a-Si₃N₄ with 4.3 NH₂/nm² and 4.3 NH/nm², reaction N-H* + Ru(EtCp)2 → N-Ru(EtCp)* + EtCpH (Ru(EtCp)2 = bis(ethylcyclopentadienyl)ruthenium) at a full inhibitor layer of trichloro(propyl)silane (bound by Si(nPr)Cl3 + H* → SiC3H7Cl2* + HCl; 2.6 per nm²), 1.16 nm² cell, gas at 10 Pa
functional: transition-state theory on ωB97M-V//r²SCAN+rVV10
remark: not checked against measurements; a higher saddle may lie on the way; its edge-sharing tetrahedra may be unusually reactive; one patch of a glass that a learned potential made; the slab has a lower form; with estimated vibrations
Arrhenius Ea of the reaction from the adsorbed state at 250 °C: 4.58 eV
log10 of the forward rate constant from the adsorbed state (s⁻¹) at 250 °C: -31.2
log10 kr (reverse reaction, kr in s⁻¹) at 250 °C: 0.6
log10 γ (γ = reaction probability per collision) at 250 °C: -40.7

InGaZnO₄ in the amorphous phase, O atom (bonded to 2 In and 2 Zn at 2.06 to 2.31 Å), defect-free, quenched sample 8
functional: r²SCAN
remark: such values missed their lab check; a learned potential made the glass
¹⁷O quadrupole coupling constant (C_Q): 3.76 MHz
ηQ: 0.60

gas-phase dissociative electron attachment e⁻ + TaCl4(OMe) → TaCl4 + OCH3⁻
functional: ωB97M-V//ωB97X-D3(BJ)
remark: not checked against measurements
thermochemical threshold Eth(0 K): 2.48 eV

gas-phase reaction AlH2(nPr) → AlH2 + nPr
functional: ωB97M-V//PBE0-D3(BJ)
remark: not checked against measurements
bond dissociation energy at 298 K (as an enthalpy): 331.9 kJ/mol
Gibbs free energy change of the reaction at 298 K and 1 bar: 283 kJ/mol
Gibbs free energy change of the reaction at 500 K and 1 bar: 249 kJ/mol
Gibbs free energy change of the reaction at 700 K and 1 bar: 216 kJ/mol